Mn₂NbTe₆ (C2/m, No. 12), -1.6% (010) biaxial strain by HSEsol => maximum local spin moment 3.903 μ_B
Al₅Cu₃NiRh (P4mm, No. 99) by DFT-HSE06 (remark: without LO-TO splitting) => highest Γ-point phonon frequency 368 cm-1
ZnKN₃O₆ (R3, No. 146) by DFT-PBEsol => C33 61.97 GPa, C44 19.68 GPa, ν (Hill average) 0.281, polycrystalline longitudinal sound velocity 4.408 km s⁻¹, aggregate shear-wave velocity VS 2.433 km s⁻¹, Debye temperature (elastic) 352.0 K
Ga₂Ru (Fddd, No. 70), +1% (001) biaxial strain by SevenNet-l3i5 (machine-learned potential) => elastic strain energy 2.164 meV per atom, avg. in-plane stress (+ = tension) 2.348 GPa